Computed values

O vacancy with added F near the amorphous SiO₂/amorphous InGaZnO₄ interface (model 2), 0.5 Å into the amorphous SiO2 from interface 2
functional: r2SCAN
remark: one site in one model; includes a wider rearrangement of the stack; not checked against measurements
reaction energy for defect passivation using F₂ molecules as source or sink of atoms, Fermi level at the middle of the amorphous InGaZnO₄ band gap (exothermic negative): -4.58 eV
ΔE_pass for HF → passivated defect + 1/2 H₂, EF at midgap of a-InGaZnO₄ (negative = exothermic): -1.76 eV

V_O + 2 F near the a-Al₂O₃/a-InGaZnO₄ interface, 6.4 Å into the amorphous InGaZnO4 from interface 1
functional: HISS
remark: one site in one model; the defect moves or rebonds away from this site; a lower structure may be missing; not checked against measurements
reaction energy for defect passivation using F₂ molecules as source or sink of atoms, Fermi level at the middle of the amorphous InGaZnO₄ band gap (exothermic negative): -4.35 eV
passivation energy by reaction with 2 HF molecules and release of H₂, negative if exothermic, Fermi level at midgap of amorphous InGaZnO₄: 1.73 eV